| Compound | System | Method | Remark | Log10 of the forward rate constant in s⁻¹ (200 °C) | Log10 of the forward rate constant in s⁻¹ (300 °C) | Log10 of the forward rate constant in s⁻¹ (400 °C) |
|---|---|---|---|---|---|---|
| reaction Rh(cod)(Cp)* → Rh(cod)* + (Cp)* on Rh(211) precovered with 1.1 (Cp) per nm² | 1.78 nm² cell, cod: 1,5-cyclooctadiene | harmonic transition-state theory on r2SCAN+rVV10//rev-vdW-DF2 | the same calculation in rev-vdW-DF2 missed its lab check on clean surfaces' barriers; an adsorbate's ring lies on the surface, and has nearly left its metal; the slab's lower magnetic state isn't used; may be too fast, as any rise to the separated fragments isn't counted | 9.7 | 10.4 | 10.8 |